formula; space group; case; functional; remark; result
aqueous conversion of [RuO2(C6H6O7)(H2O)] (trigonal bipyramidal, triplet, ligand bound by 1 alcohol O and 1 carboxyl O, protonated at carboxyl O ×2) to [RuO(C6H6O7)(OH)2] (square pyramidal, singlet, ligand bound by 1 alcohol O and 1 carboxyl O, protonated at carboxyl O ×2); -; "balanced by liquid water; ligand, in any protonation state: citrate"; PBE0-D3(BJ)/SMD//B3LYP-D4 with no outer waters; not checked against measurements; standard free energy change ΔG° at 25 °C -14.4 kJ mol⁻¹
zinc-blende SiGe; F-43m; C_Si–V_Ge complex, atomically ordered alloy, net magnetization 0 μB/cell (q = 0), 1 μB/cell (q = -1); r²SCAN; "the same atoms are lower as another defect; the spin is unsure; may be a broken-symmetry spin state; this method missed its lab check"; "(0/1-) thermodynamic transition level above the valence band edge 0.25 eV; (0/1-) thermodynamic transition level below the conduction band edge 0.52 eV"
AlCl2I* dissociation to AlCl2* + I* on the (110) face of Al-terminated D0₂₃ (ZrAl3-type) ZrAl3; -; -; r2SCAN+rVV10//rev-vdW-DF2; "the same calculation in rev-vdW-DF2 missed its lab check; the saddle is mainly another motion than the bond's breaking"; "energy barrier for the surface reaction from the adsorbed initial state 0.05 eV; apparent activation barrier, referenced to the gas-phase reactant -2.41 eV"
polar orthorhombic (Pca21) ZrO2 with La on 3.12% of the cation sites and H on 1.56% of the anion sites; -; stress-free, one quasi-random Zr31LaO63H cell, single domain, axis 1 the long one and 3 along the polarization as counted from fluorite; HSE; not checked against measurements; "elastic stiffness C44 88 GPa; elastic stiffness C55 78 GPa; elastic stiffness C66 116 GPa"
bare monoclinic HfO2(-111); -; "Hf atom (in C4H12HfN2; bonded to 2 N, and to 3 O of the surface) of the adsorbed product of the step Hf(NMe2)3* → Hf(NMe2)2* + NMe2* (earlier: Hf(NMe2)4 dissociates at its bond to NMe2), coverage 0.76 per nm²"; r2SCAN ΔSCF on r2SCAN+rVV10 geometries; "its lab check passed, but had no case like this; the product may have lower forms; less sure for a transition metal in a compound"; "Hf 4f7/2 binding energy shift relative to the substrate peak -0.76 eV; Hf 4f7/2 core-level shift excluding final-state screening, relative to the same line of the substrate -0.79 eV; final-state contribution to the Hf 4f7/2 core-level shift relative to the substrate peak 0.03 eV"
(001) silicon with HfO2 over an interlayer of SiO2; -; "O atom (bonded to 1 P at 1.63 Å and 1 Si at 1.65 Å with an angle of 153°; bonded to the added P; at the Si/SiO2 interface at the channel's lower face) at a Si dangling bond (backed by two Si and one O) with P in place of the Si (charge 0; 0.4 Å into the Si from the Si/SiO2 interface at the channel's lower face) in a stack"; PBEsol ΔSCF on HSE06 geometries; "atoms' shifts narrowly missed their lab check; one small model of the interface"; "ΔEB(O 1s) relative to the average inside the defect-free amorphous SiO2 on the upper channel surface -0.96 eV; initial-state contribution to the O 1s core-level shift, referenced to the mean line in the defect-free amorphous SiO2 on the channel's upper face 0.25 eV; O 1s shift, final-state (screening) part, relative to the mean line inside the defect-free amorphous SiO2 on the upper face of the channel -1.21 eV"
a free-standing (111) film of 6 cation layers cut from polar orthorhombic (Pca21) Hf0.5Zr0.5O2; -; polar axis c, Hf and Zr in alternate planes, with 1 × (OH⁻ added on the positive face and H⁺ added on the negative face), doped with 1 La for Hf and 1 interstitial H per 45 Å² cell, dopants in the outermost cation layer at the polarization's positive face; r2SCAN on r2SCAN+rVV10 geometries; the same calculation in r2SCAN+rVV10 missed its lab check; energy change on moving La from the middle of the film to the given site (negative if favorable) -2.587 eV per La
clean NiO(100) slab; -; etch step PF3(g) → F (on 1 Ni) + PF2 (on 1 O), which forms POF2, where the POF2 is held as an anion (PF3 breaking its P-F bond), lateral cell area of 1.38 nm²; transition-state theory on r2SCAN+rVV10; "not checked against measurements; no Hubbard U"; "log10 of the rate of passing over the activation barrier in s⁻¹ per available site, gas reactant at 1 Torr, 25 °C -0.1; log10 of the rate of passing over the activation barrier in s⁻¹ per available site, gas reactant at 1 Torr, 250 °C 0.5; log10 of the rate of passing over the activation barrier in s⁻¹ per available site, gas reactant at 1 Torr, 600 °C 1.1; log10 of the rate coefficient in s⁻¹ for crossing the activation barrier from an intermediate, 25 °C -3.6; log10 of the rate coefficient in s⁻¹ for crossing the activation barrier from an intermediate, 250 °C 3.8; log10 of the rate coefficient in s⁻¹ for crossing the activation barrier from an intermediate, 600 °C 7.7"